Computed values

Task: estimate the hybrid DFT (HSE06) result for the V 2p3/2 core level of TaV2O6 (Amm2).
Answer: binding energy with respect to the top of the valence band 511.58 eV

Q: What does DFT (r2SCAN) give for the N 1s core level of α-Si3N4 (reference: TiN, in space group 225)?
A: The binding energy with respect to the top of the valence band is 396.24 eV, the core-level shift is -0.93 eV, the ΔBE (initial-state contribution) is -2.83 eV and the final-state contribution to the core-level shift is 1.90 eV.

Task: estimate the hybrid DFT (HSE06) result for the Zn 2p3/2 core level of Zn3Se2S (Cc).
Answer: binding energy with respect to the top of the valence band 1018.14 eV

Task: estimate the hybrid DFT (HSE06) result for the Ca 2p3/2 core level of beta-Ca2SiO4.
Answer: binding energy with respect to the top of the valence band 343.15 eV